DFT results

Formula & Space group & Functional & Result & experimental value \\
\hline
CuHgI3 & C222_1 & r2SCAN+rVV10 & net moment 0.00 μB per atom & - \\
CuMnF4 & Cc & DFT (r2SCAN) & net moment 0.67 μB per atom & - \\
Rb2YInF6 & C2/c & DFT (r2SCAN) & energy of formation -3.30 eV per atom & - \\
NaOsO3 & R-3 & DFT (r2SCAN) & density 6.93 g/cm³; energy above competing phases 34 meV/atom; cohesive energy 4.95 eV/atom & - \\
Sr2SbCl & I4_1/amd & HSEsol & net moment 0.00 μB per atom & - \\
BN & Imm2 & DFT (r2SCAN) & electronic permittivity by r2SCAN 2.48 & BN (cubic, F-43m): electronic permittivity = 4.5 (300 K) \\
CsIO2F4 & P-1 & r2SCAN+rVV10 & density 4.42 g/cm³; energy above competing phases 97 meV/atom; cohesive energy 3.05 eV/atom & - \\
Li3FeN2 & P2_1/m & DFT (r2SCAN) & largest atomic moment 3.04 μB; magnetisation 0.00 T; lead of parallel spins over the best other order -495 meV per magnetic atom & - \\
PbTa2O6 & P-31m & DFT (PBE) & net moment 0.00 μB per atom & - \\
KCr2F6 & F222 & r2SCAN+U & density 2.77 g/cm³; energy above competing phases 76 meV/atom & - \\
Fe4RhP & P-3m1 & DFT (r2SCAN) & net moment 1.85 μB per atom & - \\
HfCo & Pnma & DFT (r2SCAN) & density 12.71 g/cm³; energy above competing phases 167 meV/atom; cohesive energy 5.79 eV/atom; states at Fermi level 0.46 per eV per atom & - \\